Computed values

Within HSE, MgSc5Cu6 (Immm) is found to have a computed Eg of 0.00 eV.
Within HSE, fluorite-type mercuric fluoride(1 1 0) (3.9 Å film) is found to have a computed Eg of 3.28 eV.
A (001) slab of ordered Mg0.2Cd0.8O (about 9 Å thick, with Ca for the outermost Cd) was studied in HSE, where its computed Eg equals 2.97 eV.
The (110) surface of Fe5Co2Pt2Ni (P4mm) (5.7 Å film) was studied in r²SCAN+rVV10, where its computed Eg equals 0.00 eV.
Sc3PdNi2(1 0 1) (P4/mmm) (12.0 Å film) was studied in GGA-PBEsol, where its computed Eg equals 0.00 eV.
Within HISS, a (100) slab of Zr3Ta2C5 (about 14 Å thick ({211} on the underlying cubic axes), with Cr for the outermost Ta) is found to have a computed Eg of 0.00 eV.
A (110) film of ScIrGa2 (about 8 Å thick (on the ordered crystal's own axes), with Hf for the outermost Sc) was studied in LDA, where its computed Eg equals 0.00 eV.
Within rev-vdW-DF2, a (11-20) film of Zr3O (about 11 Å thick) is found to have a computed Eg of 0.00 eV.